DFT results

AM05 predicts that an Y atom occupying a Zr lattice site (Y_Zr) (site 1 of 2) in ordered Hf0.25Zr0.75O2 in Amm2, no. 38 (1-in-6 replacement) (remark: doubtful: it includes the strain energy of another functional's geometry) has an energy of substitution of 2.11 eV.

PET-MAD-S 1.6 (machine-learned potential) predicts that B substituting for C in TaMoCN in R3m (1 in 7) has an energy of substitution of -0.55 eV.

DFT (PBEsol) predicts that Ni substituting for Pt in PtHg4 in Im-3m (1 in 5) has an energy of substitution of 0.52 eV.

optB88-vdW gives a S atom occupying an As lattice site (S_As) in ordered In0.5Al0.5As0.5Sb0.5 in R3m, no. 160 (1-in-7 replacement) (remark: doubtful: it includes the strain energy of another functional's geometry) an energy of substitution of 0.06 eV.

WC gives Ag substituting for Mg in ilmenite-type MgGeO3 in R-3 (1 in 8) (remark: doubtful: it includes the strain energy of another functional's geometry) an energy of substitution of 6.79 eV.

PET-OMat-S (machine-learned potential) gives an In atom occupying a Sn lattice site (In_Sn) in inverse spinel magnesium orthostannate in Imma, no. 74 (1-in-4 replacement) an energy of substitution of 2.17 eV.

PET-OMat-S (machine-learned potential) predicts that In substituting for Si (site 4 of 5) in SnSi5 in P-3m1 (1 in 30) has an energy of substitution of 0.83 eV.

PET-OMat-S (machine-learned potential) predicts that a Sb atom occupying a Si lattice site (Sb_Si) in WGeSi in I4mm, no. 107 (1-in-9 replacement) has an energy of substitution of 2.06 eV.

MACE-MPA-0 (machine-learned potential) predicts that Bi substituting for Sn in SnGe7 in Pmm2 (1 in 4) has an energy of substitution of 0.60 eV.

PBE+rVV10L predicts that a Sb atom occupying a Te lattice site (Sb_Te) in ordered GaTe0.25Se0.25S0.5 in P3m1, no. 156 (1-in-4 replacement) (remark: doubtful: it includes the strain energy of another functional's geometry) has an energy of substitution of 0.82 eV.

DFT (PBE) gives N substituting for O in alpha-quartz GeO2 in P3121 (1 in 18) (remark: doubtful: it includes the strain energy of another functional's geometry) an energy of substitution of 4.56 eV.

TPSS predicts that an As atom occupying a S lattice site (As_S) (site 2 of 3) in SnHfS3Se in P3m1, no. 156 (1-in-12 replacement) (remark: doubtful: it includes the strain energy of another functional's geometry) has an energy of substitution of 2.73 eV.

DFT (PBEsol) gives a Na atom occupying a Hf lattice site (Na_Hf) in ordered Hf0.2Ti0.8N in R-3m, no. 166 (1-in-4 replacement) an energy of substitution of 2.16 eV.

PET-OMAD-S (machine-learned potential) predicts that a Bi atom occupying a Ge lattice site (Bi_Ge) in ordered Sn0.5Ge0.5S0.5Te0.5 in R3m, no. 160 (1-in-7 replacement) (remark: doubtful: it includes the strain energy of another functional's geometry) has an energy of substitution of 0.11 eV.

r²SCAN+D3(BJ)-ATM gives a Ge atom occupying an Al lattice site (Ge_Al) in chalcopyrite silver aluminum telluride (1-in-10 replacement) (remark: doubtful: it includes the strain energy of another functional's geometry) an energy of substitution of 1.96 eV.

optB88-vdW predicts that Ge substituting for Al in MgAl in R-3m (1 in 16) (remark: doubtful: it includes the strain energy of another functional's geometry) has an energy of substitution of -0.08 eV.